{"formula": "clean ruthenium (0001) surface", "case": "reaction HfCp2Me2 → C12H15Hf* + H* (by C-H scission; HfCp2Me2 = bis(cyclopentadienyl)dimethylhafnium) at a full inhibitor layer of acetylacetone (enol) (bound by Hacac → C5H7O2* + ½ H2; 2.5 per nm²), surface cell area 1.57 nm²", "xc": "r2SCAN+rVV10", "remark": "the inhibitors move aside, over an unknown barrier", "reacting C-H distance at the transition state [Å]": 1.55, "reacting H-Ru distance at the transition state [Å]": 1.64, "reacting C-Ru distance at the transition state [Å]": 2.10}
{"formula": "clean cobalt (0001) surface", "case": "reaction [C2H3O2]* + HfCl4 → Cl* + [C2H3O2]HfCl3* at a full inhibitor layer of acetic acid (bound by AcOH → C2H3O2* + ½ H2; 6.8 per nm²), at a gas pressure of 10 Pa, in a 1.47 nm² simulation cell", "xc": "transition-state theory on optB88-vdW//r2SCAN+rVV10", "remark": "not checked against measurements; from a constrained structure, not a true saddle; the top may be a constrained point on the way into the layer; with estimated vibrations", "lg(k_rev/s⁻¹), T = 250 °C": 6.3}
{"formula": "amorphous Al2O3 with 7.2 OH per nm²", "case": "reaction O-H* + Hf(OiPr)4 → O-Hf(OiPr)3* + iPrOH (Hf(OiPr)4 = tetraisopropoxohafnium), 2.22 nm² cell, gas at 10 Pa", "xc": "transition-state theory on HSE06-D3(BJ)//r2SCAN+rVV10", "remark": "r2SCAN+rVV10 missed its lab check on sticking probabilities; a lower path may exist; includes a surface proton's move; one patch of a glass that a learned potential made; the slab has a lower form", "Arrhenius activation energy of the reaction from the adsorbed state at 250 °C [eV]": 0.35, "lg(k/s⁻¹) for the reaction starting from the adsorbed state, 250 °C": 9.2}
{"formula": "wurtzite CoO(0001) with 5.7 bridging OH per nm² (a model of cobalt's native oxide), carrying the product of Ru(dmbd)(CO)3 → Ru(dmbd)(CO)2* + CO", "case": "H2 adsorbed, 1.40 nm² cell", "xc": "r2SCAN+rVV10", "remark": "not checked against measurements", "E_ads of the molecule (negative = bound) [eV]": -0.12}